Relaxed structures from a DFT study of the reaction O-H* + O-Nb(NtBu)(NEt2)2* → (O)2Nb(NtBu)(NEt2)* + HNEt2 (later ligand exchange; following O-H* + Nb(NtBu)(NEt2)3 → O-Nb(NtBu)(NEt2)2* + HNEt2; the grafted Nb is bonded to one O of the surface) on amorphous SiO2 with 4.1 OH per nm²

They can include metastable forms, forms that only their symmetry keeps from distorting, and reference structures, such as a clean host or a free molecule. Many lattices were held, and may come from another functional. Learned potentials proposed many of the starting structures, and made any amorphous part.

A free molecule (16 C, 39 H, 4 N and 1 Nb atoms), relaxed in r2SCAN+rVV10:
60
pbc="F F F"
Nb 0.089 0 0.071
C -0.842 -0.865 -3.745
C -1.281 -1.491 -2.416
C -2.796 -1.33 -2.24
C -0.912 -2.978 -2.401
N -0.593 -0.828 -1.342
H -1.092 0.199 -3.765
H 0.239 -0.963 -3.869
H -1.338 -1.355 -4.589
H -3.065 -0.27 -2.227
H -3.116 -1.776 -1.295
H -3.338 -1.817 -3.056
H 0.168 -3.1 -2.514
H -1.411 -3.51 -3.217
H -1.211 -3.434 -1.454
C -2.482 -2.402 1.716
C -2.174 -0.915 1.856
N -0.751 -0.603 1.806
C -0.021 -0.9 3.032
C -0.213 0.152 4.122
H -2.037 -2.983 2.528
H -2.078 -2.776 0.771
H -3.561 -2.58 1.731
H -2.614 -0.531 2.789
H -2.675 -0.368 1.046
H 1.047 -0.982 2.793
H -0.311 -1.887 3.423
H -1.266 0.26 4.395
H 0.144 1.129 3.781
H 0.339 -0.119 5.027
C 0.281 3.034 -2.334
C -0.85 2.579 -1.418
N -0.363 1.938 -0.203
C -0.127 2.865 0.898
C -1.397 3.215 1.667
H 0.948 3.733 -1.821
H 0.874 2.171 -2.65
H -0.109 3.535 -3.227
H -1.484 3.441 -1.158
H -1.489 1.872 -1.956
H 0.596 2.425 1.599
H 0.354 3.783 0.523
H -1.824 2.309 2.105
H -2.146 3.662 1.009
H -1.187 3.926 2.472
C 3.456 1.726 0.342
C 2.804 0.508 0.987
N 2.056 -0.325 0.052
C 2.875 -1.187 -0.79
C 3.244 -2.496 -0.101
H 2.693 2.352 -0.129
H 4.174 1.432 -0.427
H 3.99 2.323 1.088
H 3.557 -0.097 1.514
H 2.12 0.854 1.78
H 2.311 -1.402 -1.702
H 3.79 -0.66 -1.099
H 3.789 -2.319 0.83
H 2.339 -3.061 0.139
H 3.878 -3.112 -0.746

A slab (12 C, 40 H, 3 N, 1 Nb, 60 O and 29 Si atoms), relaxed in r2SCAN+rVV10 with the first 34 atoms held:
145
Lattice="12.0481 0 0 -0.1842 12.0409 0 0 0 27.5" pbc="T T F"
H 6.495 8.504 6
H 1.397 2.37 6.221
H 5.891 4.253 6.189
H 11.44 11.547 6.235
O 0.269 11.591 6.618
O 0.771 2.226 6.933
O 8.161 3.645 7.092
H 10.633 4.226 7.212
Si 6.606 3.958 7.436
Si 6.571 8.685 7.449
Si 0.771 0.764 7.654
O 7.192 10.182 7.743
H 2.94 4.14 7.884
Si 9.444 3.98 8.027
O 5.941 2.668 8.148
O 7.549 7.546 8.092
O 5.076 8.57 8.086
O 2.237 0.405 8.21
O 6.488 5.182 8.481
O 9.145 0.083 8.704
O 11.695 0.874 8.784
O 9.067 5.368 8.81
O 3.884 10.753 8.875
O 9.703 2.679 8.951
Si 7.654 6.183 8.968
Si 7.948 10.878 9
Si 3.326 0.06 9.347
Si 10.2 1.178 9.301
Si 4.285 9.267 9.312
O 8.806 9.659 9.647
O 2.968 8.441 9.835
O 6.863 11.426 10.101
O 5.329 9.28 10.562
O 2.308 11.819 10.685
Si 3.01 4.293 9.331
O 2.986 5.889 9.465
O 4.47 1.168 9.662
Si 5.366 2.519 9.674
O 4.387 3.756 9.987
O 1.811 3.577 10.158
O 7.328 6.416 10.538
Si 2.841 7.022 10.576
O 6.517 2.628 10.833
O 10.343 1.076 10.901
Si 9.207 9.476 11.212
O 1.405 6.795 11.298
O 11.73 3.247 11.543
O 10.699 9.989 11.483
O 4.138 7.031 11.563
O 9.048 3.177 11.747
Si 1.295 3.298 11.672
O 9.014 7.961 11.71
Si 7.111 11.482 11.705
Si 10.447 2.345 11.909
Si 4.965 8.4 11.908
O 7.959 0.856 12.041
Si 7.62 2.431 12.014
Si 7.667 7.089 11.962
Si 2.016 0.279 12.144
O 8.192 10.363 12.103
O 1.966 1.914 12.231
O 0.334 11.795 12.36
O 6.414 8 12.481
O 1.661 4.564 12.647
O 5.862 11.306 12.721
Si 1.151 6.112 12.756
Si 11.457 10.556 12.79
O 3.97 9.241 12.861
H 4.328 4.071 13.009
O 7.954 6.067 13.176
O 11.679 6.148 13.339
O 0.29 9.306 13.311
O 2.761 11.608 13.272
O 10.691 1.814 13.406
O 7.221 2.755 13.551
H 4.217 5.725 13.607
H 5.765 4.87 13.667
O 1.949 7.139 13.749
C 4.686 4.758 13.782
O 10.407 11.179 13.88
Si 3.368 10.262 13.964
Si 1.167 8.443 14.373
Si 5.948 11.293 14.372
Si 10.344 0.647 14.469
Si 8.169 6.503 14.746
H 8.046 10.588 14.684
O 8.78 0.847 14.826
O 9.686 7.092 14.842
O 6.233 0.757 14.915
Si 7.46 1.82 14.898
Si 11.201 6.566 14.856
O 2.29 9.477 14.898
O 7.143 10.309 14.884
O 4.573 10.686 14.939
H 7.136 8.512 15.105
C 4.348 4.236 15.171
H 4.749 3.211 15.269
H 3.256 4.123 15.273
O 7.114 7.561 15.315
H 8.274 4.315 15.394
O 0.097 7.795 15.407
H 4.195 6.877 15.458
O 7.998 5.195 15.69
O 11.314 0.755 15.758
O 11.386 5.228 15.761
H 11.367 1.597 16.217
O 7.49 2.757 16.166
N 4.898 5.058 16.244
C 4.277 6.36 16.426
H 2.194 5.703 16.48
H 4.862 1.615 16.738
H 11.225 5.314 16.705
H 4.95 6.962 17.04
C 2.903 6.277 17.085
Nb 6.314 4.101 17.235
H 2.485 7.279 17.221
H 2.494 1.252 17.303
H 2.842 2.997 17.317
C 4.548 1.753 17.78
C 3.05 2.045 17.813
H 8.136 7.504 17.767
H 9.351 6.233 17.958
H 2.984 5.798 18.065
H 4.751 0.786 18.267
N 5.36 2.797 18.398
N 6.924 5.217 18.46
C 8.672 6.898 18.501
H 2.675 2.112 18.838
H 9.262 7.557 19.144
C 7.687 6.068 19.334
H 6.178 7.625 19.363
H 9.131 4.52 19.811
C 5.384 2.729 19.854
H 6.354 0.788 19.982
H 7.459 2.166 20.068
C 6.724 7.001 20.076
H 4.406 2.394 20.229
H 5.544 3.739 20.242
C 8.458 5.203 20.338
C 6.475 1.801 20.375
H 5.998 6.417 20.648
H 7.27 7.652 20.765
H 7.768 4.605 20.938
H 9.051 5.829 21.012
H 6.453 1.743 21.468

A slab (12 C, 40 H, 3 N, 1 Nb, 60 O and 29 Si atoms), relaxed in r2SCAN+rVV10 with the first 34 atoms held:
145
Lattice="12.0481 0 0 -0.1842 12.0409 0 0 0 27.5" pbc="T T F"
H 6.495 8.504 6
H 1.397 2.37 6.221
H 5.891 4.253 6.189
H 11.44 11.547 6.235
O 0.269 11.591 6.618
O 0.771 2.226 6.933
O 8.161 3.645 7.092
H 10.633 4.226 7.212
Si 6.606 3.958 7.436
Si 6.571 8.685 7.449
Si 0.771 0.764 7.654
O 7.192 10.182 7.743
H 2.94 4.14 7.884
Si 9.444 3.98 8.027
O 5.941 2.668 8.148
O 7.549 7.546 8.092
O 5.076 8.57 8.086
O 2.237 0.405 8.21
O 6.488 5.182 8.481
O 9.145 0.083 8.704
O 11.695 0.874 8.784
O 9.067 5.368 8.81
O 3.884 10.753 8.875
O 9.703 2.679 8.951
Si 7.654 6.183 8.968
Si 7.948 10.878 9
Si 3.326 0.06 9.347
Si 10.2 1.178 9.301
Si 4.285 9.267 9.312
O 8.806 9.659 9.647
O 2.968 8.441 9.835
O 6.863 11.426 10.101
O 5.329 9.28 10.562
O 2.308 11.819 10.685
Si 3.015 4.295 9.33
O 3.007 5.892 9.454
O 4.47 1.165 9.659
Si 5.365 2.515 9.668
O 4.387 3.75 9.991
O 1.81 3.592 10.159
O 7.312 6.429 10.529
Si 2.848 7.019 10.569
O 6.526 2.608 10.812
O 10.343 1.086 10.903
Si 9.201 9.468 11.214
O 1.408 6.789 11.278
O 11.726 3.261 11.536
O 10.681 10.009 11.498
O 4.143 7.025 11.562
Si 1.292 3.313 11.672
O 9.008 7.955 11.71
Si 7.109 11.479 11.703
O 9.038 3.172 11.764
Si 10.448 2.357 11.913
Si 4.968 8.395 11.908
Si 7.612 2.42 12.005
Si 7.664 7.074 11.963
Si 2.013 0.287 12.143
O 7.967 0.845 12.055
O 8.175 10.346 12.107
O 1.965 1.924 12.225
O 0.327 11.813 12.377
O 6.41 7.983 12.503
O 1.66 4.578 12.648
Si 1.153 6.132 12.748
O 5.861 11.297 12.715
O 3.963 9.243 12.844
Si 11.421 10.596 12.81
H 4.298 4.04 12.999
O 7.959 6.004 13.124
O 11.694 6.19 13.339
O 0.247 9.35 13.35
O 2.77 11.621 13.268
O 10.712 1.838 13.411
O 7.135 2.744 13.517
H 4.217 5.685 13.625
O 1.959 7.18 13.716
C 4.608 4.688 13.824
H 5.697 4.737 13.83
O 10.342 11.237 13.872
Si 3.371 10.267 13.951
Si 1.162 8.466 14.363
H 8.002 10.308 14.39
Si 5.967 11.242 14.364
Si 10.307 0.713 14.487
Si 8.3 6.302 14.704
O 9.694 7.148 14.75
O 7.154 10.242 14.848
O 6.23 0.703 14.928
O 8.766 1.003 14.891
Si 7.369 1.853 14.881
Si 11.207 6.598 14.87
O 2.287 9.497 14.887
O 4.587 10.647 14.931
H 4.37 3.088 15.244
H 2.99 4.161 15.173
C 4.091 4.159 15.153
H 7.019 8.086 15.206
O 7.124 7.148 15.418
O 0.128 7.805 15.416
O 8.635 4.928 15.47
H 4.217 6.768 15.494
H 8.01 4.208 15.714
O 11.297 0.915 15.752
O 11.355 5.349 15.877
H 10.529 4.845 15.969
O 7.186 2.837 16.124
H 3.845 0.665 16.204
N 4.638 4.878 16.305
H 11.239 0.299 16.485
H 2.071 5.851 16.54
C 4.216 6.262 16.469
H 2.185 0.393 16.763
C 3.202 0.639 17.086
H 2.864 2.763 17.123
C 2.843 6.367 17.118
H 4.968 6.763 17.082
H 2.542 7.415 17.209
Nb 5.744 3.647 17.336
H 3.378 11.873 17.73
C 3.23 1.984 17.801
H 8.114 6.709 17.984
H 2.863 5.926 18.119
N 4.566 2.348 18.287
H 9.132 5.299 18.319
H 2.528 1.978 18.646
N 6.542 4.631 18.562
C 8.488 6.055 18.776
H 6.043 7.138 19.367
C 7.319 5.39 19.51
H 9.089 6.649 19.472
C 4.836 1.889 19.649
H 4.487 0.851 19.754
H 5.92 1.863 19.805
H 8.47 3.666 20.145
C 6.421 6.461 20.138
H 3.107 2.793 20.618
H 4.568 3.792 20.619
C 7.847 4.445 20.594
H 5.567 6.001 20.641
C 4.196 2.769 20.716
H 6.983 7.048 20.871
H 7.019 3.966 21.123
H 8.452 4.995 21.321
H 4.435 2.402 21.718

A slab (12 C, 40 H, 3 N, 1 Nb, 60 O and 29 Si atoms), relaxed in r2SCAN+rVV10 with the first 34 atoms held:
145
Lattice="12.0481 0 0 -0.1842 12.0409 0 0 0 27.5" pbc="T T F"
H 6.495 8.504 6
H 1.397 2.37 6.221
H 5.891 4.253 6.189
H 11.44 11.547 6.235
O 0.269 11.591 6.618
O 0.771 2.226 6.933
O 8.161 3.645 7.092
H 10.633 4.226 7.212
Si 6.606 3.958 7.436
Si 6.571 8.685 7.449
Si 0.771 0.764 7.654
O 7.192 10.182 7.743
H 2.94 4.14 7.884
Si 9.444 3.98 8.027
O 5.941 2.668 8.148
O 7.549 7.546 8.092
O 5.076 8.57 8.086
O 2.237 0.405 8.21
O 6.488 5.182 8.481
O 9.145 0.083 8.704
O 11.695 0.874 8.784
O 9.067 5.368 8.81
O 3.884 10.753 8.875
O 9.703 2.679 8.951
Si 7.654 6.183 8.968
Si 7.948 10.878 9
Si 3.326 0.06 9.347
Si 10.2 1.178 9.301
Si 4.285 9.267 9.312
O 8.806 9.659 9.647
O 2.968 8.441 9.835
O 6.863 11.426 10.101
O 5.329 9.28 10.562
O 2.308 11.819 10.685
Si 3.015 4.297 9.331
O 3.01 5.894 9.461
O 4.471 1.164 9.66
Si 5.366 2.515 9.67
O 4.386 3.749 9.991
O 1.808 3.598 10.158
O 7.308 6.431 10.528
Si 2.849 7.021 10.575
O 6.524 2.61 10.82
O 10.346 1.088 10.902
Si 9.199 9.467 11.213
O 1.409 6.794 11.285
O 11.725 3.267 11.539
O 10.681 10.003 11.487
O 4.139 7.03 11.573
Si 1.291 3.319 11.672
O 9.005 7.953 11.71
Si 7.111 11.481 11.704
O 9.041 3.175 11.765
Si 10.451 2.358 11.913
Si 4.968 8.399 11.912
O 7.976 0.847 12.045
Si 7.617 2.42 12.007
Si 7.66 7.074 11.962
Si 2.007 0.294 12.137
O 8.173 10.344 12.109
O 1.962 1.929 12.221
O 0.322 11.816 12.359
O 6.41 7.986 12.506
O 1.662 4.581 12.65
O 5.864 11.318 12.723
Si 1.156 6.134 12.755
Si 11.434 10.586 12.792
O 3.974 9.255 12.852
H 4.313 4.033 13.039
O 7.952 6.002 13.122
O 11.697 6.193 13.344
O 0.275 9.345 13.316
O 2.759 11.628 13.265
O 10.714 1.829 13.407
O 7.154 2.731 13.527
O 1.964 7.178 13.727
H 4.136 5.634 13.754
C 4.589 4.652 13.897
H 5.674 4.77 13.898
Si 3.365 10.279 13.95
O 10.364 11.215 13.868
Si 1.167 8.47 14.357
H 7.976 10.287 14.409
Si 5.957 11.254 14.373
Si 10.33 0.69 14.477
Si 8.302 6.291 14.699
O 9.687 7.154 14.741
O 8.782 0.951 14.874
Si 7.408 1.832 14.881
Si 11.203 6.613 14.87
O 2.285 9.506 14.888
O 7.123 10.23 14.859
O 4.564 10.689 14.936
O 6.243 0.709 14.955
H 4.478 2.966 15.217
H 3.025 3.944 15.227
C 4.123 4.013 15.199
H 6.977 8.035 15.221
O 7.12 7.104 15.442
O 0.117 7.83 15.406
O 8.666 4.916 15.45
O 11.321 0.905 15.737
H 8.055 4.186 15.701
H 4.254 6.632 15.662
O 11.357 5.377 15.893
H 10.539 4.861 15.981
O 7.282 2.807 16.139
N 4.645 4.699 16.384
H 2.021 5.634 16.376
H 11.283 0.287 16.469
C 4.156 6.056 16.592
H 4.105 1.455 16.714
C 2.714 6.098 17.081
H 2.39 7.134 17.223
H 4.816 6.531 17.322
Nb 5.867 3.543 17.409
H 3.592 11.168 17.461
H 5.275 11.663 17.692
C 4.041 1.252 17.794
H 8.778 6.031 17.94
H 2.617 5.574 18.036
C 4.248 11.837 18.023
H 2.985 1.409 18.066
N 4.898 2.197 18.508
N 6.593 4.609 18.603
H 6.715 7.292 18.565
H 9.254 4.574 18.828
C 8.797 5.563 18.927
H 4.18 11.567 19.08
C 7.375 5.443 19.483
H 9.421 6.169 19.591
C 6.728 6.83 19.556
H 2.625 3.036 19.781
C 4.648 2.254 19.947
H 5.7 6.754 19.922
H 3.875 4.265 20.029
H 7.294 7.475 20.235
H 4.372 1.256 20.312
C 3.558 3.256 20.308
H 5.578 2.527 20.452
H 7.847 3.803 20.822
C 7.403 4.801 20.873
H 6.39 4.711 21.274
H 3.351 3.24 21.382
H 7.997 5.41 21.562

A slab (12 C, 40 H, 3 N, 1 Nb, 60 O and 29 Si atoms), relaxed in r2SCAN+rVV10 with the first 34 atoms held:
145
Lattice="12.0481 0 0 -0.1842 12.0409 0 0 0 27.5" pbc="T T F"
H 6.495 8.504 6
H 1.397 2.37 6.221
H 5.891 4.253 6.189
H 11.44 11.547 6.236
O 0.269 11.59 6.618
O 0.771 2.226 6.933
O 8.161 3.645 7.092
H 10.634 4.226 7.212
Si 6.606 3.958 7.436
Si 6.571 8.685 7.449
Si 0.771 0.764 7.654
O 7.192 10.182 7.744
H 2.94 4.14 7.884
Si 9.444 3.98 8.027
O 5.941 2.668 8.148
O 7.549 7.546 8.092
O 5.076 8.57 8.086
O 2.237 0.405 8.21
O 6.488 5.182 8.481
O 9.145 0.083 8.704
O 11.695 0.874 8.784
O 9.067 5.368 8.81
O 3.884 10.753 8.875
O 9.703 2.679 8.951
Si 7.654 6.183 8.968
Si 7.948 10.878 9
Si 3.326 0.06 9.346
Si 10.2 1.178 9.301
Si 4.285 9.267 9.312
O 8.806 9.659 9.647
O 2.968 8.441 9.835
O 6.863 11.426 10.101
O 5.329 9.28 10.562
O 2.308 11.819 10.685
Si 3.022 4.296 9.326
O 3.039 5.893 9.446
O 4.474 1.16 9.66
Si 5.366 2.512 9.669
O 4.385 3.742 9.995
O 1.806 3.602 10.145
O 7.312 6.419 10.534
Si 2.859 7.015 10.562
O 6.532 2.615 10.806
O 10.343 1.091 10.903
O 1.408 6.774 11.245
Si 9.193 9.472 11.218
O 11.722 3.277 11.528
O 10.675 9.997 11.517
O 4.134 7.028 11.58
Si 1.289 3.312 11.655
O 8.997 7.956 11.709
Si 7.104 11.49 11.706
O 9.039 3.181 11.771
Si 10.45 2.362 11.914
Si 4.959 8.402 11.913
Si 7.61 2.432 12.007
Si 7.65 7.083 11.961
Si 2.001 0.279 12.139
O 7.963 0.858 12.053
O 8.167 10.353 12.107
O 1.941 1.915 12.2
O 0.325 11.784 12.373
O 6.405 7.997 12.496
O 1.68 4.571 12.635
Si 1.164 6.124 12.715
O 5.856 11.329 12.726
Si 11.412 10.584 12.831
O 3.971 9.259 12.856
O 7.93 6.043 13.162
O 11.69 6.169 13.281
O 2.751 11.617 13.271
O 10.728 1.844 13.407
O 0.209 9.326 13.396
O 7.122 2.771 13.515
O 1.954 7.174 13.686
O 10.355 11.247 13.889
Si 3.36 10.273 13.962
Si 1.16 8.439 14.37
Si 5.949 11.281 14.377
Si 10.335 0.72 14.506
H 8.009 10.4 14.492
H 2.38 2.443 14.653
H 3.3 4.793 14.663
Si 8.253 6.455 14.714
O 9.711 7.187 14.72
Si 11.195 6.557 14.802
O 8.78 1.016 14.857
Si 7.39 1.875 14.87
O 2.284 9.476 14.889
O 7.126 10.26 14.859
O 4.563 10.696 14.942
O 6.252 0.731 14.956
H 7.012 8.3 15.142
H 3.969 1.853 15.189
H 4.867 4.25 15.29
O 7.12 7.367 15.389
O 0.155 7.704 15.42
C 2.995 2.218 15.526
C 3.861 4.575 15.573
O 8.406 5.1 15.615
H 9.352 4.892 15.75
O 11.164 5.229 15.719
O 11.286 0.802 15.794
H 7.546 3.739 16.033
H 2.506 1.422 16.096
O 7.255 2.81 16.164
H 3.949 5.494 16.159
H 11.271 1.567 16.417
C 3.168 3.475 16.384
N 1.852 3.919 16.79
Nb 0.21 4.39 17.187
H 4.971 2.77 17.35
H 9.196 1.161 17.581
C 3.988 3.154 17.636
H 9.582 3.658 17.837
N 11.442 2.696 17.957
H 1.092 1.524 18.129
H 3.477 2.405 18.248
H 4.132 4.056 18.238
H 2.396 6.487 18.274
H 10.418 5.884 18.413
C 9.213 1.675 18.544
C 10.083 2.925 18.488
N 0.455 5.785 18.548
H 11.658 0.683 18.553
H 11.207 7.434 18.619
C 0.141 1.639 18.655
H 8.186 1.955 18.788
C 11.236 6.386 18.956
C 1.658 6.417 19.08
H 9.57 0.978 19.305
H 1.415 7.446 19.378
H 10.124 3.378 19.491
H 2.55 4.651 19.935
C 0.396 1.936 20.126
H 0.912 2.893 20.242
C 2.274 5.66 20.25
C 10.942 6.315 20.449
H 1.019 1.153 20.566
H 3.178 6.167 20.599
H 11.515 1.979 20.701
H 9.95 6.723 20.66
H 10.977 5.28 20.801
H 11.67 6.894 21.022
H 1.579 5.577 21.088

A slab (12 C, 40 H, 3 N, 1 Nb, 60 O and 29 Si atoms), relaxed in r2SCAN+rVV10 with the first 34 atoms held:
145
Lattice="12.0481 0 0 -0.1842 12.0409 0 0 0 27.5" pbc="T T F"
H 6.495 8.504 6
H 1.397 2.37 6.221
H 5.891 4.253 6.189
H 11.44 11.547 6.236
O 0.269 11.59 6.618
O 0.771 2.226 6.933
O 8.161 3.645 7.092
H 10.634 4.226 7.212
Si 6.606 3.958 7.436
Si 6.571 8.685 7.449
Si 0.771 0.764 7.654
O 7.192 10.182 7.744
H 2.94 4.14 7.884
Si 9.444 3.98 8.027
O 5.941 2.668 8.148
O 7.549 7.546 8.092
O 5.076 8.57 8.086
O 2.237 0.405 8.21
O 6.488 5.182 8.481
O 9.145 0.083 8.704
O 11.695 0.874 8.784
O 9.067 5.368 8.81
O 3.884 10.753 8.875
O 9.703 2.679 8.951
Si 7.654 6.183 8.968
Si 7.948 10.878 9
Si 3.326 0.06 9.346
Si 10.2 1.178 9.301
Si 4.285 9.267 9.312
O 8.806 9.659 9.647
O 2.968 8.441 9.835
O 6.863 11.426 10.101
O 5.329 9.28 10.562
O 2.308 11.819 10.685
Si 3.022 4.295 9.326
O 3.037 5.892 9.451
O 4.475 1.16 9.662
Si 5.367 2.512 9.67
O 4.384 3.742 9.996
O 1.803 3.602 10.142
O 7.311 6.419 10.535
Si 2.859 7.017 10.564
O 6.529 2.617 10.811
O 10.345 1.092 10.903
O 1.407 6.781 11.248
Si 9.192 9.47 11.217
O 11.721 3.281 11.532
O 10.677 9.992 11.506
O 4.131 7.03 11.585
Si 1.288 3.313 11.653
O 8.995 7.956 11.713
Si 7.106 11.491 11.706
O 9.04 3.183 11.772
Si 10.45 2.363 11.913
Si 4.958 8.404 11.914
Si 7.611 2.433 12.009
Si 7.647 7.083 11.962
Si 2 0.281 12.137
O 7.966 0.859 12.05
O 8.168 10.354 12.106
O 1.941 1.917 12.198
O 0.322 11.79 12.363
O 6.403 8 12.498
O 1.681 4.573 12.633
Si 1.163 6.125 12.716
O 5.859 11.334 12.729
Si 11.418 10.581 12.816
O 3.972 9.262 12.858
O 7.922 6.044 13.164
O 11.689 6.17 13.279
O 2.747 11.621 13.271
O 10.726 1.841 13.404
O 0.228 9.327 13.369
O 7.132 2.767 13.52
O 1.956 7.169 13.692
O 10.357 11.235 13.876
Si 3.361 10.279 13.961
Si 1.166 8.444 14.359
Si 5.951 11.284 14.38
Si 10.342 0.707 14.496
H 8.008 10.402 14.497
H 2.441 2.516 14.594
H 3.37 4.871 14.657
Si 8.245 6.464 14.715
O 9.702 7.201 14.71
Si 11.186 6.575 14.793
O 8.787 0.995 14.852
Si 7.406 1.868 14.874
O 2.285 9.48 14.888
O 7.124 10.259 14.861
O 4.561 10.704 14.942
O 6.259 0.732 14.964
H 7.01 8.312 15.14
H 4.004 1.896 15.17
H 4.916 4.245 15.258
O 7.117 7.38 15.391
O 0.144 7.727 15.403
C 3.027 2.274 15.483
C 3.929 4.61 15.558
O 8.402 5.114 15.621
O 11.156 5.262 15.73
O 11.304 0.783 15.775
H 9.349 4.918 15.77
H 2.51 1.482 16.032
H 7.566 3.736 16.034
O 7.29 2.803 16.169
H 4.07 5.513 16.158
H 11.309 1.563 16.384
C 3.199 3.523 16.353
N 1.881 3.978 16.743
Nb 0.233 4.41 17.164
H 4.985 2.82 17.352
H 2.643 6.819 17.375
H 9.273 1.108 17.553
C 3.99 3.184 17.62
H 11.17 7.979 17.735
H 1.172 1.496 17.922
N 11.514 2.668 17.877
H 9.637 3.6 17.858
H 1.727 8.151 18.084
H 3.474 2.413 18.2
H 4.102 4.073 18.247
C 2.365 7.297 18.318
H 11.784 0.672 18.502
C 0.274 1.628 18.529
C 9.321 1.597 18.527
C 10.174 2.859 18.471
N 0.454 5.724 18.607
H 10.411 5.72 18.588
H 8.302 1.859 18.819
H 3.278 7.665 18.796
C 11.039 7.76 18.797
C 11.231 6.274 19.076
H 10.035 8.072 19.096
C 1.656 6.29 19.215
H 9.714 0.885 19.256
H 2.343 5.47 19.448
H 11.758 8.361 19.359
H 10.249 3.288 19.482
C 0.665 1.965 19.961
H 1.217 2.91 19.996
H 11.117 6.076 20.153
H 1.383 6.758 20.172
H 1.303 1.178 20.373
H 11.84 2.057 20.612

A slab (12 C, 40 H, 3 N, 1 Nb, 60 O and 29 Si atoms), relaxed in r2SCAN+rVV10 with the first 34 atoms held:
145
Lattice="12.0481 0 0 -0.1842 12.0409 0 0 0 27.5" pbc="T T F"
H 6.495 8.504 6
H 1.397 2.37 6.221
H 5.891 4.253 6.189
H 11.44 11.547 6.236
O 0.269 11.59 6.618
O 0.771 2.226 6.933
O 8.161 3.645 7.092
H 10.634 4.226 7.212
Si 6.606 3.958 7.436
Si 6.571 8.685 7.449
Si 0.771 0.764 7.654
O 7.192 10.182 7.744
H 2.94 4.14 7.884
Si 9.444 3.98 8.027
O 5.941 2.668 8.148
O 7.549 7.546 8.092
O 5.076 8.57 8.086
O 2.237 0.405 8.21
O 6.488 5.182 8.481
O 9.145 0.083 8.704
O 11.695 0.874 8.784
O 9.067 5.368 8.81
O 3.884 10.753 8.875
O 9.703 2.679 8.951
Si 7.654 6.183 8.968
Si 7.948 10.878 9
Si 3.326 0.06 9.346
Si 10.2 1.178 9.301
Si 4.285 9.267 9.312
O 8.806 9.659 9.647
O 2.968 8.441 9.835
O 6.863 11.426 10.101
O 5.329 9.28 10.562
O 2.308 11.819 10.685
Si 3.025 4.288 9.315
O 3.03 5.885 9.426
O 4.466 1.165 9.655
Si 5.356 2.515 9.663
O 4.39 3.755 9.989
O 1.82 3.542 10.101
O 7.318 6.421 10.534
Si 2.847 7.007 10.54
O 6.503 2.605 10.809
O 10.326 1.104 10.898
O 1.376 6.755 11.182
Si 9.163 9.502 11.248
O 11.714 3.308 11.433
Si 1.281 3.29 11.608
O 4.119 7.013 11.562
O 8.988 3.221 11.687
O 8.991 7.974 11.713
O 10.59 10.078 11.696
Si 7.066 11.504 11.71
Si 10.414 2.435 11.828
Si 4.951 8.383 11.903
Si 7.587 2.446 12
Si 7.657 7.082 11.962
Si 1.989 0.256 12.144
O 7.934 0.868 12.068
O 8.098 10.347 12.121
O 1.901 1.895 12.207
O 0.33 11.741 12.407
O 6.389 7.966 12.501
O 1.713 4.557 12.557
Si 1.154 6.094 12.651
O 5.806 11.338 12.716
O 3.964 9.232 12.855
Si 11.363 10.653 13.004
O 7.97 6.039 13.149
O 10.657 1.974 13.325
O 11.704 6.046 13.258
O 2.734 11.583 13.279
O 7.109 2.806 13.507
O 1.914 7.201 13.584
O 0.04 9.337 13.628
Si 3.329 10.224 13.964
O 10.475 11.474 14.125
Si 1.096 8.364 14.405
Si 5.902 11.284 14.366
H 2.937 3.495 14.49
Si 10.335 1.008 14.565
H 7.993 10.533 14.624
Si 8.314 6.36 14.714
Si 11.271 6.273 14.836
O 9.811 6.98 14.811
O 6.201 0.743 14.918
O 8.742 1.095 14.882
Si 7.323 1.905 14.868
O 2.249 9.411 14.88
O 7.092 10.295 14.88
O 4.529 10.671 14.942
H 7.078 8.216 15.138
H 4.489 3.912 15.245
C 3.401 3.965 15.358
H 3.105 5.018 15.382
O 7.225 7.303 15.425
O 0.23 7.446 15.449
O 8.389 4.956 15.548
O 11.207 4.852 15.596
H 2.825 1.307 15.7
H 9.331 4.709 15.659
O 11.17 1.641 15.771
H 7.441 3.719 16.071
O 7.095 2.805 16.18
H 4.414 1.644 16.409
C 3.338 1.767 16.551
C 2.98 3.253 16.645
Nb 11.847 3.282 16.822
N 1.546 3.383 16.809
H 0.333 0.788 17.498
H 3.049 1.235 17.463
H 10.001 0.867 17.619
H 4.763 3.808 17.729
H 9.478 6.166 17.728
C 3.68 3.898 17.845
H 9.435 3.616 17.888
H 3.417 4.957 17.915
H 1.045 6.313 17.917
H 11.035 10.736 17.943
N 11.936 1.349 18.224
N 11.339 4.275 18.45
C 10.629 0.701 18.496
C 9.228 5.623 18.641
H 11.648 7.042 18.614
C 9.899 4.253 18.668
H 8.142 5.512 18.681
H 3.39 3.406 18.778
C 0.475 6.429 18.841
C 10.546 11.252 18.775
H 9.547 10.823 18.884
H 1.633 2.009 19.133
H 10.163 1.228 19.331
C 0.803 1.351 19.396
C 0.082 5.06 19.387
H 1.219 0.345 19.542
H 9.541 6.226 19.497
H 9.66 3.748 19.62
H 0.997 4.503 19.619
H 1.096 6.965 19.567
H 11.106 11.035 19.688
H 11.575 5.171 20.331
H 11.668 2.761 20.538
C 0.157 1.823 20.685
H 11.509 1.086 21.093
H 0.933 1.991 21.435
